Simulation summary

crystal; case; functional; remark; lowest segregation energy, referenced to a substitutional site in bulk Ru (negative values favour segregation) [eV]
hcp Ru (11-24)[1-100] symmetric tilt grain boundary containing Cr; one solute per 0.65 nm² of boundary area; RPBE; the same calculation in r2SCAN missed its lab check; -0.36